Simulation summary

| crystal | system | method | remark | result |
|---|---|---|---|---|
| Σ11 (441)/(-2-25)[1-10] asymmetric tilt grain boundary in fcc Cu | - | LAK + Landauer transport | the same calculation in r2SCAN missed its lab check; a lower structure may exist; may depend on the cell's size; the boundary changed form in its last relaxation | RA product 0.169 fΩ m²; R̄ (incident from (441) grain) 17.3 %; R̄ (incident from (-2-25) grain) 15.1 %; area-normalised Landauer conductance, G/A 0.9605 ×10¹⁵ S/m² |
| C54-TiSi2 grain boundary (asymmetric, (-1 3 -2)/(-1 0 1), 82° misorientation) | with a the shortest axis and c the longest | LAK + Landauer transport | the same calculation in r2SCAN missed its lab check on pure metals' clean boundaries; a lower structure may exist; a form of nearly equal energy has another resistance | RA product 1.97 fΩ m²; R̄ (incident from (-1 3 -2) grain) 55.3 %; R̄ (incident from (-1 0 1) grain) 56.4 %; area-normalised Landauer conductance, G/A 0.2830 ×10¹⁵ S/m² |
| C11b MoSi2(110) / 4 atomic planes of hcp Ru(0001) / C11b MoSi2(110) junction | bottom-up, matched 1:3:1 in-plane cells, ≤ 2.4% lattice strain, aligned close-packed directions | r2SCAN + Landauer transport | this method missed its lab check on sharp joins of pure metals; an idealized interface; sensitive to the cell, as the crystal has few channels | RA product 22.1 fΩ m²; mean reflection coefficient for electrons 71.8 %; area-normalised Landauer conductance, G/A 0.03252 ×10¹⁵ S/m² |
| the bcc Mo(110) / Pnma Rh2Si(010) junction | listed from the bottom up, matched at 6:1 surface cells, strained by up to 2.4%, each crystal's close-packed rows turned from the last one's by 5° | r2SCAN + Landauer transport | this method missed its lab check on sharp joins of pure metals; an idealized interface | RA product 2.60 fΩ m²; electron reflection coefficient R (mean), bottom Mo side incidence 79.2 %; R̄ for electrons incident from the upper Rh2Si 49.4 %; area-normalised Landauer conductance, G/A 0.2470 ×10¹⁵ S/m² |
| asymmetric 48.9° grain boundary (1 -4 0)/(-10 -2 7) (Σ51) in bcc Ta | - | LAK + Landauer transport | the same calculation in r2SCAN missed its lab check; a lower structure may exist; may depend on the cell's size; a form of nearly equal energy has another resistance | RA product 1.26 fΩ m²; R̄ (incident from (1 -4 0) grain) 68.2 %; R̄ (incident from (-10 -2 7) grain) 67.0 %; area-normalised Landauer conductance, G/A 0.5384 ×10¹⁵ S/m² |
| bcc Mo(110)/N (7.1 atoms/nm²)/bcc Mo(110) interface | listed in order from bottom to top, close-packed rows aligned in plane | LAK + Landauer transport | the same calculation in r2SCAN missed its lab check on sharp joins of pure metals; an idealized interface | RA product 0.941 fΩ m²; mean reflection coefficient for electrons 51.2 %; area-normalised Landauer conductance, G/A 0.5446 ×10¹⁵ S/m² |
| fcc Ir(111) junction with an Cl areal density of 6.9 × 10¹⁸ m⁻² between the two Ir leads | sequence from the lowest layer up, close-packed rows parallel, top and bottom leads aligned | PBEsol + spin-orbit coupling + Landauer transport | the same calculation in r2SCAN missed its lab check on sharp joins of pure metals; an idealized interface | RA product 0.897 fΩ m²; mean reflection coefficient for electrons 61.9 %; area-normalised Landauer conductance, G/A 0.6900 ×10¹⁵ S/m² |
| the bcc Mo(110) / 3.5 O atoms per nm² / bcc W(110) junction | listed from the bottom up, strained by up to 0.3%, close-packed rows parallel | r2SCAN + Landauer transport | this method missed its lab check on sharp joins of pure metals; an idealized interface | RA product 0.624 fΩ m²; electron reflection coefficient R (mean), bottom Mo side incidence 48.3 %; mean electron reflection probability for incidence from the upper W 26.1 %; area-normalised Landauer conductance, G/A 0.5965 ×10¹⁵ S/m² |
| the hcp Ru(0001) / 7 atomic planes of hcp Ti(0001) / hcp Ru(0001) junction | listed from the bottom up, matched at 16:13:16 surface cells, strained by up to 1.5%, each crystal's close-packed rows turned from the last one's by 14° then 14° | r2SCAN + Landauer transport | this method missed its lab check on sharp joins of pure metals; an idealized interface | RA product 2.71 fΩ m²; mean reflection coefficient for electrons 82.0 %; area-normalised Landauer conductance, G/A 0.3023 ×10¹⁵ S/m² |
| asymmetric grain boundary in MnP-type RhSi with boundary planes (-7 -1 2) and (-5 3 2) and a misorientation angle of 61° | - | PBEsol + Landauer transport | the same calculation in r2SCAN missed its lab check on pure metals' clean boundaries; a lower structure may exist; sensitive to the cell, as the crystal has few channels | RA product 9.51 fΩ m²; R̄ (incident from (-7 -1 2) grain) 60.4 %; R̄ (incident from (-5 3 2) grain) 74.0 %; area-normalised Landauer conductance, G/A 0.07062 ×10¹⁵ S/m² |
| the hcp Ru(0001) / 3.5 F atoms per nm² / hcp Ru(0001) junction | listed from the bottom up, close-packed rows parallel | r2SCAN + Landauer transport | this method missed its lab check on sharp joins of pure metals; an idealized interface | RA product 0.219 fΩ m²; mean reflection coefficient for electrons 27.1 %; area-normalised Landauer conductance, G/A 1.237 ×10¹⁵ S/m² |
| MnP-type NiSi(010) / C11b WSi2(110) junction | sequence from the lowest layer up, 5:8 near-coincidence of surface cells, strains within 2.2%, 2° rotation between one crystal's close-packed rows and the next's | r2SCAN + Landauer transport | this method missed its lab check on sharp joins of pure metals; an idealized interface; sensitive to the cell, as the crystal has few channels | RA product 10.4 fΩ m²; mean probability of reflection for electrons arriving from the underlying NiSi 88.3 %; R̄ for electrons incident from the upper WSi2 47.7 %; area-normalised Landauer conductance, G/A 0.06517 ×10¹⁵ S/m² |
| (331)/(5 5 11) asymmetric tilt interface between two fcc Al grains in the Σ3 misorientation about [1-10] | - | LAK + Landauer transport | the same calculation in r2SCAN missed its lab check | RA product 0.230 fΩ m²; R̄ (incident from (331) grain) 22.8 %; R̄ (incident from (5 5 11) grain) 25.2 %; area-normalised Landauer conductance, G/A 1.044 ×10¹⁵ S/m² |
| fcc Rh(111) / D022 Al3Ti(112) junction | sequence from the lowest layer up, 13:3 near-coincidence of surface cells, strains within 2.2%, 21° rotation between one crystal's close-packed rows and the next's | r2SCAN + Landauer transport | this method missed its lab check on sharp joins of pure metals; an idealized interface; it has moments that may be an artifact | RA product 1.46 fΩ m²; electron reflection coefficient R (mean), bottom Rh side incidence 82.9 %; R̄ for electrons incident from the upper Al3Ti 26.9 %; area-normalised Landauer conductance, G/A 0.3771 ×10¹⁵ S/m² |
| Ru-rich APB in CsCl-structure RuAl, boundary plane (1 1 1), APB vector 1/2[1 -1 1] | - | LAK + Landauer transport | the same calculation in r2SCAN missed its lab check on pure metals' clean boundaries | RA product 3.67 fΩ m²; mean reflection coefficient for electrons 83.6 %; area-normalised Landauer conductance, G/A 0.2277 ×10¹⁵ S/m² |
| asymmetric 48.9° grain boundary (1 -4 0)/(-10 -2 7) (Σ51) in CsCl-type IrAl | - | r2SCAN + Landauer transport | this method missed its lab check on pure metals' clean boundaries; may not be converged | RA product 8.89 fΩ m²; R̄ (incident from (1 -4 0) grain) 74.1 %; R̄ (incident from (-10 -2 7) grain) 73.3 %; area-normalised Landauer conductance, G/A 0.08295 ×10¹⁵ S/m² |